Calculated properties

r²SCAN predicts that Rh3Co4 [R3m] has a D(E) averaged from about 0.2 eV below to about 0.2 eV above EF of 1.040 states/eV per atom, a spin polarization near the Fermi level of -41.02 % and a largest local spin magnetic moment μ_spin of 2.171 μ_B.

GGA-PBEsol predicts that the Ag4Al3 (001) surface [C2/m] (t_film = 13.0 Å) has a D(E) averaged from about 0.2 eV below to about 0.2 eV above EF of 0.308 states/eV per atom.

EV93 predicts that the SrCu2Sn (11-20) surface [P63/mmc] (t_film = 8.8 Å) has a D(E) averaged from about 0.2 eV below to about 0.2 eV above EF of 0.439 states/eV per atom.

SOGGA predicts that the RhPt4 (10-11) surface [R-3m] (t_film = 7.1 Å) has a D(E) averaged from about 0.2 eV below to about 0.2 eV above EF of 1.749 states/eV per atom.

GGA-PBEsol predicts that a slab model of the (001) surface of Pd2Au4In3 (thickness t ≈ 8 Å (ordered-cell indices), Ag substitution at the outermost In sites) has a D(E) averaged from about 0.2 eV below to about 0.2 eV above EF of 0.382 states/eV per atom.

HSE predicts that the LaPtBN (100) surface [P4/nmm] (t_film = 3.8 Å) has a D(E) averaged from about 0.2 eV below to about 0.2 eV above EF of 0.429 states/eV per atom.

HSE predicts that the GaAl2PAs2 (001) surface [Immm] (t_film = 5.7 Å) has a D(E) averaged from about 0.2 eV below to about 0.2 eV above EF of 0.311 states/eV per atom.

MS-B86bl gives a slab model of the (0001) surface of Ru4Co (~11 Å slab cut parallel to the {111} planes of the cubic parent structure) a D(E) averaged from about 0.2 eV below to about 0.2 eV above EF of 1.288 states/eV per atom, a spin polarization near the Fermi level of 3.18 % and a largest local spin magnetic moment μ_spin of 1.724 μ_B.

r²SCAN predicts that the V2IrC (11-20) surface [R3m] (t_film = 7.1 Å) has a D(E) averaged from about 0.2 eV below to about 0.2 eV above EF of 0.831 states/eV per atom.

r2SCAN+SOC predicts that the ScTi3In3 (0001) surface [P63/m] (t_film = 4.7 Å) has a D(E) averaged from about 0.2 eV below to about 0.2 eV above EF of 1.200 states/eV per atom.

r²SCAN gives the Ir2Si (001) surface [Pnma] (t_film = 15.3 Å) a D(E) averaged from about 0.2 eV below to about 0.2 eV above EF of 0.513 states/eV per atom.

r²SCAN gives CaLaAuZn [F-43m] a D(E) averaged from about 0.2 eV below to about 0.2 eV above EF of 0.658 states/eV per atom and a ⟨vF⟩ of 4.359 10⁵ m/s.